| formula | symmetry | theory | volume per atom [Å³ per atom] |
|---|---|---|---|
| CuCdBi | F-43m | MACE-MPA-0 (machine-learned potential) | 23 |
| Pt₂HfMgSr | #119 | r2SCAN | 22 |
| SnGe₅Se₃TeS₂ | #8 | PBEsol | 22 |
| Ag₃LiK₄Se₄ | #121 | PET-MAD-S 1.6 (machine-learned potential) | 26 |
| VRh2Pt | Ama2 | PBEsol | 14 |
| Ga3Al2P5 | C2 | HSE06 | 20 |
| PbKF₂Br | #63 | PBEsol | 22 |
| NbTl₂CsTe₄ | #121 | PET-OMAD-S (machine-learned potential) | 38 |